Simulation summary

When the gas-phase reaction In(CH$_{3}$O)$_{2}$(CH$_{3}$) + CH$_{3}$OH → In(CH$_{3}$O)$_{3}$ + CH$_{4}$ is calculated with transition-state theory with Eckart tunneling on ωB97M-V//ωB97X-D3(BJ) (remark: this method missed its lab check on rates), the log₁₀ of the rate coefficient in cm³ molecule⁻¹ s⁻¹ at 100 °C in the high-pressure limit is -24.4, the log₁₀ of the rate coefficient in cm³ molecule⁻¹ s⁻¹ at 200 °C in the high-pressure limit is -22.5, the log₁₀ of the rate coefficient in cm³ molecule⁻¹ s⁻¹ at 300 °C in the high-pressure limit is -21.1 and the log₁₀ of the rate coefficient in cm³ molecule⁻¹ s⁻¹ at 400 °C in the high-pressure limit is -20.1.
When the gas-phase protolysis Ta(CH3)Cl4 + HCl → TaCl5 + CH4 is calculated with transition-state theory with Eckart tunneling on PBE0-D3(BJ)//ωB97X-D3(BJ) (remark: the same calculation in ωB97M-V missed its lab check on rates), the log₁₀ of the rate coefficient in cm³ molecule⁻¹ s⁻¹ at 100 °C in the high-pressure limit is -17.0, the log₁₀ of the rate coefficient in cm³ molecule⁻¹ s⁻¹ at 200 °C in the high-pressure limit is -16.3, the log₁₀ of the rate coefficient in cm³ molecule⁻¹ s⁻¹ at 300 °C in the high-pressure limit is -15.8 and the log₁₀ of the rate coefficient in cm³ molecule⁻¹ s⁻¹ at 400 °C in the high-pressure limit is -15.4.